ωB97M-V//r2SCAN+rVV10 gives the reaction N-H* + MoO2Br2 → N-MoO2Br* + HBr on AlN(0001) with three NH$_{2}$ and one NH$_{3}$ per four surface Al atoms (1.00 nm² supercell) (remark: r2SCAN+rVV10 missed its lab check on barriers; the polar slab has an unscreened field) a transition-state energy (relative to the separated reactants) of -0.10 eV.

r2SCAN+rVV10 gives the reaction [C6H4N3]* + MoCl5 → Cl* + [C6H4N3]MoCl4* at a full inhibitor layer of benzotriazole (bound by benzotriazole → C6H4N3* + ½ H2; 5.0 per nm²) on clean TiN (100) facet (1.78 nm² supercell) (remark: not checked against measurements; a structure isn't fully relaxed; from a constrained structure, not a true saddle) a transition-state energy (relative to the separated reactants) of 4.90 eV.

RPBE//rev-vdW-DF2 gives the dissociation of adsorbed SiHBr$_{3}$ into adsorbed SiBr$_{3}$ and H on W(110) (remark: it probably has a faster way to split; the saddle is mainly another motion than the bond's breaking; the top lies below the separated reactants or products) an energy of the transition state relative to the gas-phase reactant of 0.22 eV.

optB88-vdW//rev-vdW-DF2 predicts that the reaction Mo(acac)2* + O* → Mo(acac)* + CH3C(O)2CHC(CH3)O* on Mo(110) (acac: acetylacetonate) (remark: the same calculation in rev-vdW-DF2 missed its lab check; the saddle has no imaginary mode on a rigid slab; the saddle is only one stage's, and another may be higher; DFT didn't follow the whole path) has an activation barrier from the separately adsorbed reactants of 2.77 eV.

HSE06 predicts that the complex formed by an Al substitutional and a Ga substitutional in silicon (Si) (charge -1, spin 1/2, about C3v symmetry, nucleus: Si with 3 Si at 2.34 to 2.35 Å and 1 Al at 2.41 Å, 4.04 Å from the atom with the most spin, mean of 3 alike) has a net spin on the atom (in its Voronoi cell) of 0.025 electrons, a net s spin on the atom (in its PAW sphere) of 0.001 electrons, a net p spin on the atom (in its PAW sphere) of 0.007 electrons and a net d spin on the atom (in its PAW sphere) of 0.002 electrons.

LC-ωPBE-D3(BJ)/SMD//B3LYP-D4 predicts that the aqueous cleavage of the Sb-O bond of Sb(OH)2-OSb(OH)2 (a cluster model of the native oxide of a III-V compound of Sb) by H3PO4 (3 further explicit waters, etchant at 1 mol/L, associative path) (remark: this method missed its lab check) has a Gibbs energy barrier at 25 °C (largest rise from the reactants or any minimum reached first) of 18.9 kJ/mol and a log10 of the Eyring rate per bond in s⁻¹ (25 °C, 1 mol/L of etchant) of 9.5.

r2SCAN+rVV10 with HSE06 band edges predicts that interstitial O in zinc-blende GaSb [F-43m] (in the growth that favours it most, with chemical potentials relative to the elements of -3.3 eV for O) (remark: an unsure finite-size correction; a lower state may be missing; not checked against measurements) has a formation energy with Fermi level at valence band top (charge 0) of 2.07 eV, a formation energy with Fermi level at valence band top (charge -2) of 4.21 eV and a formation energy with Fermi level in mid gap of 2.07 eV.

ωB97M-V//ωB97X-D3(BJ) gives the FeH + H channel of gas-phase FeH$_{2}$ dissociation (remark: not checked against measurements) a bond dissociation energy at 0 K of 2.73 eV.

LDA gives P21/c Hf$_{0.5}$Zr$_{0.5}$O$_{2}$ co-doped with 6.25% La and 3.12% Ce on the cation sublattice, charge-compensated by vacancies on 1.56% of O sites (fully relaxed, single Zr$_{15}$Hf$_{14}$La$_{2}$CeO$_{63}$ SQS) (remark: not checked against measurements) a calculated band gap (counting any defect levels) of 1.90 eV.

DD-r2SCAN predicts that Ir on Ga's site in InGaZnO4 [P2/m] (with its cations ordered, in its lowest form at each charge) (remark: not checked against measurements) has a lowest principal value of the elastic dipole (positive if it expands the crystal) (charge +2, Fermi level at the valence band top) of 6.2 eV, a middle principal value of the elastic dipole (positive if it expands the crystal) (charge +2, Fermi level at the valence band top) of 9.6 eV and a highest principal value of the elastic dipole (positive if it expands the crystal) (charge +2, Fermi level at the valence band top) of 15.4 eV.

PBEsol on HSE06 geometries gives N on O's site next to a vacancy of Al in alpha-Al2O3 [R-3c] (charge -1, spin 1/2, about C1 symmetry, nucleus: Al with 5 O at 1.82 to 2.02 Å and 1 N at 2.00 Å, 2.0 Å from the atom with the most spin) (remark: the isotropic part lacks core polarization) an isotropic ²⁷Al hyperfine coupling a of -18.4 MHz and an axial ²⁷Al hyperfine coupling b (A∥ = a + 2b) of 1.50 MHz.

ωB97M-V/SMD//B3LYP-D4 predicts that the reaction of F⁻ with the SiGe oxide cluster model Ge(OH)$_{3}$-OSiH$_{3}$ that breaks the Ge–O bond in aqueous solution (3 additional explicit water molecules, 1 M etchant, associative mechanism) (remark: this method missed its lab check; the change with temperature is unreliable) has a Gibbs energy barrier at 80 °C (largest rise from the reactants or any minimum reached first) of 66.9 kJ/mol and a log10 of the Eyring rate per bond in s⁻¹ (80 °C, 1 mol/L of etchant) of 3.0.